LiNd6O4(BO3)3F2 in C2/c was studied in r2SCAN, where its zz component of the Li electric-field-gradient tensor in its principal axis system equals -0.199 ×10²¹ V/m², its lithium electric field gradient (EFG) asymmetry parameter equals 0.92, its absolute value of eQV_zz/h at the lithium nucleus equals 0.192 MHz, its highest Li NQR frequency equals 0.109 MHz, its zz component of the F electric-field-gradient tensor in its principal axis system equals -1.94 ×10²¹ V/m² and its fluorine electric field gradient (EFG) asymmetry parameter equals 0.12.

Ta2CrHg2Se6 in C2/m was studied in r2SCAN+rVV10, where its closest Cr–Se contact distance equals 2.53 Å, its closest Ta–Se contact distance equals 2.58 Å and its shortest Hg–Hg bond length equals 3.38 Å.

Within r2SCAN, La10Si17 in Imm2 is found to have a modulus of rigidity of 52.4 GPa, a Young's modulus E of 128 GPa, a Poisson's ratio (μ) of 0.22, a mass density of 4.92 g/cm^3, a bulk modulus B of 77.1 GPa and a universal anisotropy index A^U of 0.26.

Within r2SCAN, Cu4Ba2Sb3As in P-4m2 is found to have a ħω_p (intraband, unscreened) of 4.28 eV, a lowest unscreened intraband plasma energy over electric-field directions of 2.30 eV, an energy of the lowest-lying plasmon of 12.29 eV, a solar absorptance at zero transmittance of 50 %, a fraction of daylight transmitted by a 10-nm-thick film of 41 % and a width of the hyperbolic frequency range of 0.06 eV.

Cu3TlTe3 in R-3 was studied in r2SCAN+rVV10, where its Bader partial charge averaged over Tl sites equals 0.47 e, its Bader partial charge averaged over Cu sites equals 0.22 e and its Bader partial charge averaged over Te sites equals -0.37 e.

Zn6ZrHf5 in Immm was studied in r2SCAN, where its DOS at EF equals 0.22 per eV per atom.

GaRuFeMn in Cm was studied in r2SCAN, where its Bader partial charge averaged over Mn sites equals 0.56 e, its Bader partial charge averaged over Fe sites equals 0.17 e, its Bader partial charge averaged over Ru sites equals -0.86 e and its Bader partial charge averaged over Ga sites equals 0.13 e.

Within r2SCAN+U, Rb2Np(PO4)2 in P-3 is found to have a Bader partial charge averaged over Rb sites of 0.89 e, a Bader partial charge averaged over Np sites of 2.73 e, a Bader partial charge averaged over P sites of 3.87 e and a Bader partial charge averaged over O sites of -1.53 e.

FeBiTl2O6 in C2/c was studied in r2SCAN+U, where its energy above the convex hull equals 126 meV/atom, its mass density equals 8.47 g/cm^3 and its formation energy with SOC equals -1.022 eV per atom.

Bi2SnTe in P4/nmm was studied in r2SCAN+rVV10, where its reflectance (λ = 450 nm) equals 78 %, its reflectance (λ = 550 nm) equals 78 %, its reflectance (λ = 633 nm) equals 80 % and its reflectance (λ = 650 nm) equals 80 %.

Mn3Mg2O8 in R-3m was studied in r2SCAN+U, where its calculated bandgap equals 2.3 eV.

Within r2SCAN, Ga3MnSc3 in C2/m is found to have an elastic tensor component C44 of 70.4 GPa, an elastic tensor component C55 of 53.3 GPa, an elastic tensor component C66 of 59.8 GPa, an elastic tensor component C15 of 3.3 GPa, an elastic tensor component C25 of -1.4 GPa and an elastic tensor component C35 of 4.9 GPa.

Within r2SCAN, CoLu3 in Pnma is found to have a bulk modulus B of 58 GPa.

Within r2SCAN, InRhRuTa in F-43m is found to have a total DOS at the Fermi energy calculated with SOC of 0.53 per eV per atom.

Within r2SCAN+rVV10, Sr2SI2 in R-3m is found to have a volume of 37 Å^3/atom.

Au2Ca3Sr2 in C2/m was studied in r2SCAN, where its elastic tensor component C11 equals 28.5 GPa, its elastic tensor component C12 equals 21.4 GPa, its elastic tensor component C13 equals 18.7 GPa, its elastic tensor component C22 equals 42.7 GPa, its elastic tensor component C23 equals 21.1 GPa and its elastic tensor component C33 equals 33.4 GPa.